Calculations on Sc in bcc Mo (at the Σ7 (321)[-111] STGB) (substituted for Mo, areal solute concentration 1.08 atoms/nm²) with r2SCAN yield a minimum Sc-Mo internuclear distance of 2.79 Å, a Bader partial charge on the Sc solute of 1.46 e and an expansion normal to the boundary relative to the clean boundary of 0.02 Å.